When orthorhombic Ru$_{2}$Si [Pnma, No. 62] is calculated with rev-vdW-DF2, the highest phonon frequency, without LO-TO splitting is 380 cm-1, the zero-point energy is 0.041 eV/atom and the vibrational entropy at 298 K per mole of formula units is 80.7 J/(mol K).
When an O atom (bonded to 1 In, 1 Ga and 1 Zn at 1.81 to 2.34 Å) in amorphous phase of In-Ga-Zn-O with 1:1:4 cation stoichiometry (defect-free, quenched sample 4) is calculated with r2SCAN with semicore states (remark: such values missed their lab check; a learned potential made the glass), the quadrupole coupling C_Q of ¹⁷O is 4.78 MHz.
We ran transition-state theory on r2SCAN+rVV10 on the reaction N-H* + Ru(EtCp)2 → N-Ru(EtCp)* + EtCpH (Ru(EtCp)2 = bis(ethylcyclopentadienyl)ruthenium) at a full inhibitor layer of butylamine (bound by BuNH2 → C4H11N*; 1.7 per nm²) on a-Si$_{3}$N$_{4}$ slab terminated by NH$_{2}$ (4.3 nm⁻²) and NH (4.3 nm⁻²) (1.16 nm² cell, gas at 10 Pa) (remark: not checked against measurements; an unconfirmed saddle; its edge-sharing tetrahedra may be unusually reactive; one patch of a glass that a learned potential made; the slab has a lower form; with estimated vibrations) and found that its log10 of the net rate per site in s⁻¹, ignoring competing reactions (150 °C) is -19.2, its log10 of the net rate per site in s⁻¹, ignoring competing reactions (250 °C) is -15.7 and its log10 of the net rate per site in s⁻¹, ignoring competing reactions (350 °C) is -13.4.
We ran r2SCAN+rVV10 on HfCl4 adsorbed on amorphous SiO2 with 4.1 F per nm² (coverage 0.69 per nm², intact) (remark: one small patch, and a learned potential made the glass; the surface is metastable, as it has a lower form) and found that its deformation energy of the surface is 0.03 eV, its deformation energy of the adsorbate is 0.09 eV, its interaction energy of the deformed adsorbate and surface is -0.74 eV, its nonlocal dispersion term of the adsorption energy is -0.44 eV, its zero-point energy change on adsorption is 0.02 eV and its highest harmonic wavenumber of the adsorbate is 396 cm-1.
We ran HSE06 on r2SCAN geometries on an In atom (with a share of the trapped electrons; neighbours O at 2.13, 2.28 and 2.31 Å; nearest metal In at 3.19 Å; 3.54 Å from the defect) at interstitial H (charge -1; as a hydroxyl; nearest metals Zn at 2.4 Å, Zn at 2.5 Å, In at 2.7 Å, In at 2.7 Å and In at 3.5 Å) in amorphous ternary oxide containing indium and zinc in a mole ratio of 5 to 1 (remark: such values missed their lab check, which had only other elements; a learned potential made the glass; it may ionize in a larger cell; metals trap two of the electrons, and in HSE06 such forms are almost never as stable as charge +1; includes a lasting rearrangement of the glass) and found that its quadrupole coupling C_Q of ¹¹⁵In is -318 MHz and its field-gradient asymmetry η is 0.42.
When the gas-phase reaction Hf(SiH3)(OMe)3 → Hf(SiH3)(OMe)2 + OMe is calculated with ωB97M(2)//PBE0-D3(BJ) (remark: not checked against measurements), the bond dissociation enthalpy at 298 K is 525.6 kJ/mol.
When gaseous GeCl3(Me-amd) (name: trichloro(N,N'-dimethylacetamidinato)germane) is calculated with ωB97X-D3(BJ), the smallest Cl-Ge-N angle is 91 degrees, the largest Cl-Ge-N angle is 162 degrees and the N-Ge-N angle is 65 degrees.
We ran PBEsol ΔSCF on r2SCAN+rVV10 geometries on a Cl atom (in Cl3MoO; bonded to Mo, and to 2 Cu of the surface) of reacted MoOCl4 (split into Cl3MoO (on Cu) and Cl (on Cu)) on adsorbate-free Cu (111) facet (coverage 1.14 per nm²) (remark: its lab check passed, but had no case like this; other products may be lower) and found that its core-level Cl 2p3/2 binding energy (from the Fermi level, calibrated to one measured line) is 198.52 eV.
When the NO/ZrSi$_{2}$(021) adlayer (Si-terminated substrate, axes c < a < b) (0.92 nm² cell) is calculated with r2SCAN+rVV10//rev-vdW-DF2 (remark: not checked against measurements; the surface itself rearranges; at best metastable in rev-vdW-DF2), the mean adsorption energy per adsorbate (negative if bound) (2.2 per nm²) is -2.79 eV, the mean adsorption energy per adsorbate (negative if bound) (7.6 per nm²) is -2.57 eV and the mean adsorption energy per adsorbate (negative if bound) (10.9 per nm²) is -2.36 eV.
When Ir on Al's site in Al [Fm-3m] is calculated with r2SCAN + defect scattering theory, the residual resistivity in the dilute limit is 4.85 μΩ cm per at.%.
We ran transition-state theory on CCSD(T)//PBE0-D3(BJ) on the gas-phase reaction In(OMe)3 + H2S → In(OMe)2(SH) + MeOH (remark: not checked against measurements; the reactants first form a complex; the barrier from the reactants' complex may be much higher) and found that its log10 of the rate per molecule in s⁻¹ under 100 Pa of the co-reactant (200 °C) is 6.8, its log10 of the rate per molecule in s⁻¹ under 100 Pa of the co-reactant (300 °C) is 6.0 and its log10 of the rate per molecule in s⁻¹ under 100 Pa of the co-reactant (400 °C) is 5.5.
When a fully strained (unrelaxed in-plane) epitaxial Al layer on Re(0001) is calculated with RPBE (remark: the same calculation in r2SCAN+rVV10 missed its lab check on wetting), the energy per atom to add monolayer 1 from the unstrained bulk metal (negative if it wets) is -0.83 eV, the energy per atom to add monolayer 2 from the unstrained bulk metal is -0.13 eV, the energy per atom to add monolayer 3 from the unstrained bulk metal is 0.07 eV, the change in surface energy from the first monolayer, against the bulk metal is -1.97 J/m², the binding energy per atom of the first monolayer against free atoms (positive if bound) is 3.98 eV and the energy per atom to bury the first monolayer under the substrate's top layer is 0.74 eV.